[DFT-LDA] MgTiTa (space group P4/nmm): formation energy from the elements = 0.06 eV/atom
[hybrid DFT (HSE06)] K2NaLiAg4I8 (space group P222) (remark: doubtful: it includes the strain energy of another functional's geometry): energy of mixing ΔE_mix (reference states: KLiAg₂I₄ and KNaAg₂I₄, both in space group I222) = 4.425 meV atom⁻¹
[HSEsol] Pt3Al (space group P4/mbm): N(E) within ~0.4 eV of EF = 0.390 states/eV per atom
[PET-MAD-S 1.6 (machine-learned potential)] RbGaPH (11-20) (space group P3m1), 7.9 Å film: γ_surf = 0.44 J/m^2